Calculated properties

[rev-vdW-DF2] atomic oxygen bound to Ru(10-15) in the presence of 1.8 preadsorbed acac ligands per nm², 1.69 nm² cell, acac: acetylacetonate (remark: this method missed its lab check on clean surfaces; the clean surface's cell may differ in width): change in adsorption energy from the clean surface (positive if weaker) = -0.26 eV